Simulation summary

Compound; Space group; Functional; Result
ScRuP; Pnma; r2SCAN meta-GGA; "electrons per atom (filled shells, Sc 3d) 1.9; band centre from the Fermi level (filled shells, Sc 3d) -2.34 eV; electrons per atom (filled shells, Ru 4d) 7.5; band centre from the Fermi level (filled shells, Ru 4d) -2.70 eV; electrons per atom (filled shells, P 3p) 3.6; band centre from the Fermi level (filled shells, P 3p) -4.69 eV"
La4Co2Sn5; C2/m; r2SCAN meta-GGA; energy of formation -0.66 eV/atom
Ca6Zn5Ga; Cmmm; r2SCAN meta-GGA; "plasma frequency 4.92 eV; rms Fermi velocity 6.18 ×10⁵ m/s; resistivity times mean free path 13.7 ×10⁻¹⁶ Ω m²; lowest plasma frequency 4.76 eV; highest plasma frequency 5.10 eV; resistivity times mean free path along best axis 12.5 ×10⁻¹⁶ Ω m²"
SrMgAu5; I-4m2; r2SCAN meta-GGA; "absorption of a small sphere in water (400 to 700 nm) 26 μm²/μm³; absorption of a small sphere in water (700 to 1350 nm) 4.4 μm²/μm³"
Y3Cu2Ga; P-3m1; r2SCAN meta-GGA; "interband ε2 (3 eV) 12; interband ε2 (5 eV) 7.7"
Ac4TiO4Se4; C2/m; r2SCAN meta-GGA; mean electron mass 0.98 m_e
Co2Ni5Ir; Immm; r2SCAN meta-GGA; energy of formation 0.07 eV/atom
Ca5Ag2Sn; I4/mcm; r2SCAN meta-GGA; "mean Bader basin volume (Ca) 17.6 Å³; mean Bader basin volume (Ag) 43.8 Å³; mean Bader basin volume (Sn) 65.1 Å³"
potassium scandium diphosphate (KScP2O7); P21/c; r2SCAN meta-GGA; "electrons per atom (filled shells, K 3p) 6.0; band centre from the valence band top (filled shells, K 3p) -11.20 eV; electrons per atom (filled shells, Sc 3d) 1.1; band centre from the valence band top (filled shells, Sc 3d) -3.35 eV; electrons per atom (filled shells, P 3p) 1.1; band centre from the valence band top (filled shells, P 3p) -5.04 eV"
Zr4RuRh3; I4/mmm; r2SCAN meta-GGA; volume 17.6 Å³/atom
Pd8Bi4Se; Pmm2; r2SCAN meta-GGA; "colour CIELAB (L*) 82; colour CIELAB (a*) 0.00; colour CIELAB (b*) 4; colour CIELAB (C*) 4"
C19H11NO2; Pc; r2SCAN+rVV10; "electron mass (at 30° from the normal to the bc plane) 8.2 m_e; electron mass (at 19° from [10−1]) 16 m_e; electron mass (along b) 17 m_e"
C20H18I2N2O6Pd; P-1; r2SCAN+rVV10; "energy above hull 264 meV/atom; cohesive energy 4.93 eV/atom; density 2.17 g/cm³; formation energy with spin-orbit coupling -0.229 eV/atom"
NiPtCuZn; F-43m; r2SCAN meta-GGA; "permittivity at 633 nm (ε1) -4.9; permittivity at 633 nm (ε2) 22"
Pb2Pu2O7; Cm; r2SCAN+U; "electrons per atom (filled shells, Pu 5f) 4.7; band centre from the valence band top (filled shells, Pu 5f) -1.97 eV; electrons per atom (filled shells, O 2p) 4.7; band centre from the valence band top (filled shells, O 2p) -2.74 eV"
SrIr3Al2; P6/mmm; r2SCAN meta-GGA; states at Fermi level with spin-orbit coupling 0.63 per eV per atom